Calculations on the recoil ejection of Si(NH2) from the surface of Si(100)-(2×1), with one NH2 and one H on each dimer, and every NH2 on the same side of the row (kick along the outward normal to the group Si(NH2) as a whole, which has 3 Si-Si bonds to the surface and whose Si lies 2.25 Å below the highest atom, 1.18 nm² cell at 0 K, one trajectory after a recoil of 8.5 eV) with r²SCAN molecular dynamics yield a normal kinetic energy of Si(NH2) at 107.12 fs of 0.71 eV and a normal kinetic energy of Si(NH2) at 137.97 fs of 0.47 eV.